First-principles data

[PBE] ordered Ta₁.₆Nb₀.₄Ge (#12) (remark: doubtful: it includes the strain energy of another functional's geometry): formation energy from the elements = 0.11 eV atom⁻¹
[PET-OMat-S (machine-learned potential)] ordered Sn₀.₃₇₅Si₀.₆₂₅ (#6) (remark: without LO-TO splitting): highest optical phonon frequency at Γ = 444 cm⁻¹